DFT results

Q: What does r2SCAN+rVV10//rev-vdW-DF2 give for Al(CH3)2Cp adsorbed on Al/Cu-terminated θ-CuAl2(101) (remark: the same calculation in rev-vdW-DF2 missed its lab check)?
A: The formation energy (against Al(CH3)2Cp(g)) is -1.45 eV and the formation energy E_f with respect to solid aluminum and gaseous CH4 and H2 is 6.43 eV.

Q: What does DFT-PBEsol give for Cl on O's site next to a vacancy of O in wurtzite BeO [P63mc] (in the lowest form on its migration path) (remark: the pair may not be bound; a rival form or path lies close; not checked against measurements)?
A: The lowest principal value of the force dipole tensor at defect charge q = +3, Fermi level at the top of the valence band (positive when it dilates the crystal) is 19.4 eV, the middle principal elastic dipole moment at charge +3, Fermi level at VBM (sign convention: positive expands the crystal) is 19.6 eV and the elastic dipole tensor, max. principal value (q = +3, EF at VBM, > 0 for expansion) is 36.2 eV.

Q: What does RPBE on r2SCAN+rVV10 geometries give for a short-circuited TaN(111)/HfO2(001)/TaN(111) capacitor with Ta-terminated electrodes and monoclinic P21/c HfO2 (8 cation planes thick, clamped to the polar phase's lattice, twofold axis a along the polar phase's long axis, rock-salt TaN strained to fit the film, abrupt single-domain model) (remark: not checked against measurements; an electrode reconstructed in the reference capacitor)?
A: The energy measured from that of the same MIM capacitor with a polar film is -10 meV per formula unit and the interface and electrostatic-field part of the energy difference from the polar capacitor is 0.65 J m-2.

Q: What does DFT (r2SCAN) give for Ir on the Ga site in β-Ga2O3 (Ga site with 6 O ligands, mean bond length 2.00 Å, net spin moment 1 μB when the charge is +1 and 0 μB when it is 0) (remark: the host also self-traps holes; such energies were too low in their lab check)?
A: The vertical emission energy for radiative hole capture at charge state 0 is 0.93 eV and the optical ionization energy (vertical) for hole detrapping from charge +1 is 2.38 eV.

Q: What does RPBE on r2SCAN geometries give for an interstitial Cd atom in NTa2 [P-31m] (remark: not checked against measurements)?
A: The heat of solution of Cd from bulk cadmium is 8.81 eV.

Task: estimate the r2SCAN on r2SCAN+rVV10 geometries result for intact adsorbed benzotriazole on pristine p(2×2)-reconstructed Ge(100) with buckled dimers (adsorption density 0.78 nm⁻²).
Answer: ΔVL on adsorption with respect to the adsorbate-free substrate -1.27 eV

Task: estimate the LC-ωPBE-D3(BJ)/SMD//B3LYP-D4 result for water-induced B-N bond scission in the B(NH2)(OH)-NHB(NH2)2 model cluster for boron nitride, aqueous phase (3 additional explicit water molecules, pure water, associative pathway, not the lowest one found) (remark: this method missed its lab check).
Answer: Gibbs free energy barrier at 25 °C (largest rise from the reactants or any preceding minimum) 88.5 kJ/mol

Q: What does ωB97M-V/C-PCM//B3LYP-D4 give for the cluster-model (Si10, H-capped, (111)-like) corner SiH-Si bond under oxidation by H2O2 with NH3 in aqueous solution (nonconcerted oxidation, 3 additional explicit H₂O, 1 M preformed etchant complex) (remark: this method missed its lab check)?
A: The Gibbs free energy barrier at 25 °C (largest rise from the reactants or any preceding minimum) is 80.5 kJ/mol and the common logarithm of the transition-state theory (TST) rate per bond per second with 1 molar pre-associated etchant at 25 °C is -1.3.

Task: estimate the HSE06 ΔSCF on r2SCAN geometries result for an O atom (neighbours Ga at 1.83 Å (which has 4 O), Zn at 2.00 Å (5 O), In at 2.38 Å (6 O), In at 2.38 Å (5 O); 2.33 Å from the defect) at an O vacancy (charge +2; the missing O was bonded to 1 In, 1 Ga and 2 Zn; nearest metals Ga at 2.3 Å, Zn at 2.3 Å, Zn at 2.5 Å, In at 2.6 Å and Zn at 3.1 Å) in amorphous phase of In-Ga-Zn-O with 3:2:1 cation stoichiometry (remark: not checked against measurements; a learned potential made the glass; without the cell's charged background, about 0.2 eV higher per unit of positive charge).
Answer: core-electron binding energy shift ΔCEBE of O 1s from the O mean in the defect-free film 0.45 eV

Task: estimate the PBEsol on HSE06 geometries result for W on the In site adjacent to Zn on the Ga site in GaInO4Zn [P2/m] (Ga and Zn ordered in rows, charge +1, spin 1/2, on the In site with 6 O at a mean 2.19 Å, about C1 symmetry, nucleus: O with 1 W at 1.99 Å, 1 Zn at 2.07 Å and 2 In at 2.23 Å, 1.99 Å from the atom with the most spin).
Answer: isotropic ¹⁷O hyperfine constant A_iso -6.29 MHz, ¹⁷O dipolar hyperfine coupling T (A∥ = a_iso + 2T) -4.75 MHz, ¹⁷O NQCC 0.78 MHz and N↑ − N↓ in the atom's Voronoi cell 0.044 electrons

Task: estimate the r2SCAN+rVV10 result for a shorted capacitor of wurtzite GaN (0001) between MoO2-ended SrMoO3(001) electrodes (8 cation planes thick, cubic perovskite SrMoO3 strained to fit the film, abrupt single-domain model, planes counted from the interface that the polarization points away from) (remark: not checked against measurements).
Answer: local density of states at the Fermi energy in cation plane 7 0.0066 per eV per cation and local density of states at the Fermi energy in cation plane 8 0.037 per eV per cation

Q: What does hybrid DFT (HSE06) give for a Si vacancy near the interface between SiO2 and relaxed Si0.25Ge0.75(001) (8.0 Å into Si0.25Ge0.75 from interface no. 1, site having 3 Ge and 1 Si atoms as bonding partners) (remark: one site in one model; includes a wider rearrangement of the stack; not converged with the cell's size; this method missed its lab check)?
A: The Fermi level position above the Si0.25Ge0.75 VBM where the stable charge state changes between 0 and -1 is 0.18 eV, the energy from the 0/-1 defect transition level up to the Si0.25Ge0.75 CBM is 0.66 eV, the defect level (0/-1) above EV of a-SiO2 is 4.54 eV, the trap level (0/-1) below EC of a-SiO2 is 2.93 eV, the Fermi level position above the Si0.25Ge0.75 VBM where the stable charge state changes between -1 and -2 is 0.37 eV and the energy from the -1/-2 defect transition level up to the Si0.25Ge0.75 CBM is 0.46 eV.

Q: What does rev-vdW-DF2 give for the reaction cyclo[C(CH3)CH2CH2CH2CH2]* → cyclo[C(CH3)CH2CH2CH2CH]* + H* on Al-terminated D023-ZrAl3(110) (remark: not checked against measurements)?
A: The reaction energy for separately adsorbed reactants and products is 0.05 eV.

Q: What does LAK with a full core hole on r2SCAN geometries give for an O atom (neighbours In at 2.05 Å (which has 4 O), In at 2.07 Å (5 O), In at 2.12 Å (5 O); 2.22 Å from the defect) at an O vacancy (charge +2; the missing O was bonded to 2 In and 2 Ga; nearest metals In at 2.2 Å, In at 2.5 Å, Ga at 2.5 Å, Ga at 2.6 Å and In at 3.0 Å) in amorphous phase of In-Ga-Zn-O with 2:1:1 cation stoichiometry (broadening of 1 eV, energy axis shifted so the ZnO peak matches experiment) (remark: such values missed their lab check; a learned potential made the glass; includes a lasting rearrangement of the glass)?
A: The O K-edge absorption onset at a cross section of 0.25 Mb is 531.38 eV, the spectral centroid Ec of the oxygen K-edge absorption in the range 528 to 548 eV is 538.48 eV, the energy position of peak 1 of 3 in the O K-edge X-ray absorption near-edge structure is 532.8 eV, the photon energy of O K-edge absorption peak 2 of 3 is 538.5 eV and the energy of the 3rd of 3 absorption maxima at the oxygen K edge is 546.3 eV.

Task: estimate the r2SCAN+rVV10 result for polar orthorhombic (Pca21) HfO2 with Be on 3.12% of the cation sites and compensating vacancies on 1.56% of the O sites (Hf31BeO63 SQS (one configuration), (111) film strained biaxially by -2%, collective polarization reversal, anions crossing the cation planes, Pbcm-mediated).
Answer: volume per cation site at the transition state 31.76 Å3 and theoretical bandgap (at the transition state) 3.7 eV

Task: estimate the hybrid DFT (HSE06) result for C on the Al site in wurtzite AlN [P63mc] (total spin moment of 0 μB in the -1 charge state and 1 μB in the -2 charge state, with a metastable structure in the -1 charge state) (remark: it has rearranged away from the named sites; one charge is never the lowest (negative U)).
Answer: (-1/-2) level relative to the valence band maximum 5.12 eV and (-1/-2) level's depth below the conduction band minimum 0.47 eV

Task: estimate the rev-vdW-DF2 result for the band of the antisymmetric Hf-O stretch of OH bonded to Hf (one mode per cell) at the reacting site before the step Hf-O-H* + Hf(NMe2)4 → Hf-O-Hf(NMe2)3* + HNMe2 (earlier: HfCl4 binds at O-H and loses Cl as HCl, then H2O replaces the grafted group's Cl with OH, releasing HCl (three times)) on alpha-cristobalite SiO2 (101) surface carrying 4.9 × 10¹⁴ single silanols/cm² (simulation cell of 1.6 nm²) (remark: not checked against measurements; less sure, as it couples to atoms that were held).
Answer: infrared intensity I⊥ (per cell, field perpendicular to the surface plane) 0.4 km/mol

Task: estimate the HSE06 on r2SCAN geometries result for calcium interstitial in amorphous Si2N2O (total cell charge 0, mean over cells of the lowest-energy site) (remark: not checked against measurements; a learned potential made the glass; the guest binds to a flaw of the glass in some cells; the glass settled further in some cells).
Answer: solution energy relative to a free Ca atom -3.98 eV

Q: What does transition-state theory with Eckart tunneling on ωB97M-V//ωB97X-D3(BJ) give for the protolytic elimination of CH4 from W(CH3)5(OH) + H2O to form W(CH3)4(OH)2 in the gas phase (remark: this method missed its lab check on rates)?
A: The decadic logarithm of the fraction of reactive collisions in the infinite-pressure limit at 100 °C is -11.4, the decadic logarithm of the fraction of reactive collisions in the infinite-pressure limit at 200 °C is -10.3, the decadic logarithm of the fraction of reactive collisions in the infinite-pressure limit at 300 °C is -9.5 and the decadic logarithm of the fraction of reactive collisions in the infinite-pressure limit at 400 °C is -8.9.

Task: estimate the r2SCAN+rVV10 result for a substrate-free film of 8 cation planes cut parallel to (100) from a halite-type GaN crystal (Fm-3m) ((2×2) surface cell of 36 Å², 2 H2O adsorbed per side) (remark: not checked against measurements; it may have no barrier to the lower form; only metastable).
Answer: mean cation q_Bader (cation layer 1 from the surface, two-face average) 1.73 e, mean cation q_Bader (cation layer 2 from the surface, two-face average) 1.73 e, mean cation q_Bader (cation layer 3 from the surface, two-face average) 1.73 e and mean cation q_Bader (cation layer 4 from the surface, two-face average) 1.74 e

Q: What does LDA on r2SCAN+rVV10 geometries give for a shorted FeCAP made of (111)-oriented Pca21 Hf0.5Zr0.5O2 and Ru(0001) electrodes (6 cation planes thick, ordered alloy, hcp Ru strained to fit the film, abrupt single-domain model, polarization counted from cubic fluorite, with Zn in place of all the outermost cations and 1 O removed for each outermost cation at its top interface, polarized away from the top interface) (remark: not checked against measurements)?
A: The internal electric field along the film normal (positive along the polarization) is -6.2 MV/cm.

Task: estimate the hybrid DFT (HSE06) result for H_i in an m-HfO2(010) stack between TiN(001) electrodes with 7.5 O/nm² in excess (embedded 3.9 Å in the electrode at interface 2, 9.4×10¹³ cm⁻²) (remark: one site in one model; only metastable here).
Answer: Bader charge of the H atom 0.22 e

Task: estimate the harmonic transition-state theory on RPBE//rev-vdW-DF2 result for the reaction CH3N(C)CH2CH(CH3)O* + O* → CH3N(C)CH2C(CH3)O* + OH* on Ni(111).
Answer: log10 of the forward rate constant in site⁻¹ s⁻¹ at 200 °C and unit coverages -3.6, log10 of the forward rate constant in site⁻¹ s⁻¹ at 300 °C and unit coverages -0.6, log10 of the forward rate constant in site⁻¹ s⁻¹ at 400 °C and unit coverages 1.5 and 300 °C reverse rate constant per site at unit coverages, log10(k/s⁻¹) 4.5

Task: estimate the HSE06 on r2SCAN+rVV10 geometries result for wurtzite GaN alloyed with Be and Ti at 4.17% and 4.17% of the cation sites, respectively (unstressed, one Ga44Be2Ti2N48 SQS, uniform polarity inversion across the flat-layer hexagonal state) (remark: not checked against measurements).
Answer: ferroelectric switching barrier 435.8 meV per formula unit

Q: What does r2SCAN+rVV10//rev-vdW-DF2 give for the reaction AlCpI2* → AlCpI* + I* on Al-terminated NiAl(100) (remark: the same calculation in rev-vdW-DF2 missed its lab check; an adsorbate's ring lies on the surface, and has nearly left its metal)?
A: The Ea from the adsorbed reactant is 0.12 eV.

Q: What does r2SCAN+rVV10 on rev-vdW-DF2 geometries give for an ordered monolayer of the alcohol C18H38O (R-OH → RO* + H*, R = octadecyl, H* on a surface anion) on bare α-Al2O3(1-102) (2.74 molecules per nm², 2 per cell) (remark: not checked against measurements)?
A: The reaction energy per molecule relative to the uncoated surface and gas-phase molecules (negative = favorable) is -3.29 eV.

Task: estimate the PBEsol on HSE06 geometries result for B on C's site next to O on C's site in C [Fd-3m] (charge -2, spin 1/2, about C1 symmetry, nucleus: C with 3 C at 1.47 to 1.49 Å, with the most spin).
Answer: isotropic ¹³C hyperfine coupling constant 123 MHz, ¹³C anisotropic hyperfine parameter b (A∥ = a + 2b) 48.6 MHz and N↑ − N↓ in the atom's Voronoi cell 0.408 electrons

Task: estimate the RPBE//rev-vdW-DF2 result for CH3C(C)O(ads) → CH3CC(ads) + O(ads) on RhSi(011) (MnP structure, b < a < c), Si termination, Si precoverage 15.2 nm⁻² (A = 1.58 nm²) (remark: the barrier may be too high, as the path starts above the reactants' lowest state; the surface itself rearranges).
Answer: reverse activation energy relative to the separately adsorbed products 1.99 eV

Q: What does DFT (r2SCAN) give for an O atom (bonded to 3 In; to 4 In without the defect; 1.52 Å from the defect) at an O vacancy (charge +2; the missing O was bonded to 4 In; nearest metals In at 2.4 Å, In at 2.4 Å, In at 2.4 Å, In at 2.5 Å and In at 3.1 Å) in amorphous In2O3 (a-In2O3) (remark: such values missed their lab check; a learned potential made the glass)?
A: The ¹⁷O quadrupole coupling constant (C_Q) is 3.52 MHz and the EFG asymmetry parameter η is 0.15.

Q: What does PBEsol on HSE06 geometries give for Pt on Ga's site in zinc-blende GaP [F-43m] (charge -2, spin 1/2, about Cs symmetry, nucleus: P with 4 Ga at 2.35 to 2.38 Å, 5.87 Å from the atom with the most spin, mean of 4 alike)?
A: The N↑ − N↓ in the atom's Voronoi cell is 0.025 electrons.

Q: What does rev-vdW-DF2 give for K adatom defect on a suspended 1T-SnSe2 monolayer (remark: depends on the cell's size; not checked against measurements)?
A: The binding energy of the free neutral atom to the sheet (positive if bound) is 2.90 eV.

Task: estimate the rev-vdW-DF2 result for the surface reaction Mo(C6H6)(CO)3(ads) + O(ads) → Mo(C6H6)(CO)2(ads) + CO2(ads) on Mo(110) bearing 9.1 preadsorbed O per nm² (A = 1.75 nm²) (remark: this method missed its lab check on clean surfaces' barriers; the barrier may be far too high, as the path may not begin at the reactant's lowest pose; the clean surface's cell may differ in width; the clean surface's value is doubtful).
Answer: ΔΔE_TS (covered − clean, each vs. gas phase) 3.47 eV